compound; case; theory; remark; result
non-crystalline In–Ga–Zn oxide with [In]:[Ga]:[Zn] = 1:1:2; "O atom (neighbours Zn at 1.95 Å (which has 5 O), Zn at 1.98 Å (4 O), In at 2.13 Å (4 O), Zn at 2.13 Å (4 O); 3.34 Å from the defect) at an O vacancy (charge +1; the missing O was bonded to 2 In and 2 Zn; nearest metals Zn at 1.9 Å, In at 2.0 Å, In at 2.5 Å, Zn at 3.0 Å and Ga at 3.4 Å)"; LAK on r2SCAN geometries; "not checked against measurements; a learned potential made the glass; this form is never the stable one in HSE06"; "oxygen-17 isotropic hyperfine coupling (HFC) -49.4 MHz; smallest-magnitude principal component of the oxygen-17 hyperfine interaction -37.1 MHz; intermediate-magnitude ¹⁷O A-tensor principal component -37.3 MHz; principal ¹⁷O hyperfine coupling constant of largest magnitude -73.8 MHz"
gaseous SiH2MeCl⁺; doublet, cation of: chloro(methyl)silane; ωB97X-D3(BJ); -; "Hirshfeld spin population on CH₃ 0.63; Hirshfeld ρs(Cl) 0.12"
the gas-phase dissociative ionization e⁻ + Rh(PH3) → Rh⁺ + PH3 + 2 e⁻; -; B2GP-PLYP-D3(BJ)//ωB97X-D3(BJ); "not checked against measurements; an atom's spin-orbit lowering may be too small"; thermochemical threshold Eth(0 K) 9.41 eV
isolated system of one neutral sulfur atom and one neutral xenon atom; lowest-energy spin-unrestricted solution found; scalar-relativistic r2SCAN; -; "expectation value of the S² operator with the atoms 2 Å apart 0.00; expectation value of the S² operator with the atoms 2.2 Å apart 0.00; expectation value of the S² operator with the atoms 2.4 Å apart 0.00; expectation value of the S² operator with the atoms 2.6 Å apart 2.01; expectation value of the S² operator with the atoms 2.8 Å apart 2.01; expectation value of the S² operator with the atoms 3 Å apart 2.01"